Calculated properties

* an isolated pair of neutral Fe and Ir atoms, lowest electronic state found, positive if the Ir end is positive: scalar-relativistic r2SCAN dipole moment (0.7 Å apart) -0.90 D, dipole moment (0.8 Å apart) -0.85 D, dipole moment (0.9 Å apart) -0.79 D, dipole moment (1 Å apart) -0.63 D, dipole moment (1.1 Å apart) -0.22 D, dipole moment (1.2 Å apart) -0.08 D
* α-cristobalite SiO2(101) with 4.9 F per nm², after replacing 2.5 O per nm² by 2 F each, reaction O(surface) + 2 HF(g) → 2 F(surface) + H2O(g), 1.63 nm² cell: HSE06//r2SCAN+rVV10 (remark: not checked against measurements) mean reaction energy (from zero up to this coverage) -0.74 eV, mean reaction energy (from 1.8 per nm² up to this coverage) -1.21 eV